- tetragonal Ga₃As₂P (I-4m2), (100) slab, 6.0 Å thick film: r2SCAN+rVV10 surface energy per unit area 0.95 J m⁻²
- orthorhombic SnPbS₂ (Pmc2₁): GGA-PBE mean atomic volume 26.5 Å³ per atom
- rhombohedral GaInTeS (R3m): MACE-MPA-0+D3(BJ) (machine-learned potential) mean atomic volume 26.9 Å³ per atom
- L12 Pt₃Mn (Pm-3m): r²SCAN DOS near E_F (about ±0.2 eV) 0.677 states/eV per atom, average electron speed at the Fermi level 4.928 10⁵ m/s, spin polarization near the Fermi level 23.00 %, largest on-site spin moment 4.002 Bohr magnetons [expt.: ordered moment 3.6 μB (for Mn)]
- hexagonal CrMoS₄ (P-6m2): B3LYP theoretical max. energy gap near E_F 1.026 eV, theoretical E_LUMO − E_HOMO 1.026 eV
- orthorhombic Nb₃CN₂ (Immm): GGA-PBE (remark: doubtful: it includes the strain energy of another functional's geometry) formation energy -0.88 eV/atom
- AlBN2 (Cm), (010) surface, 4.0 Å film: PET-OMat-S (machine-learned potential) surface energy per unit area 2.49 J m⁻²
- tetragonal AlGaN₂ (P4/mmm), (110) slab, 4.1 Å thick film: GGA-PBE theoretical E_g (direct) 2.064 eV